According to PBE, CsSrICl2 (P4mm) has a density of 3.185 g/cm³, a mean distance to the nearest neighbour of 3.107 Å, a lattice constant a of 5.705 Å, a lattice constant c of 6.703 Å, a mean distance from Cl to its 2 nearest neighbours of 2.869 Å and a mean distance from I to its 2 nearest neighbours of 3.351 Å.